DFT results

ωB97X-D3(BJ) predicts that gaseous Zn(GeH3)Cl⁻ (doublet, anion of: chloro(germyl)zinc) has a Zn–Ge interatomic distance of 2.486 Å, a Zn–Cl interatomic distance of 2.287 Å and a Cl-Zn-Ge bond angle of 118 deg.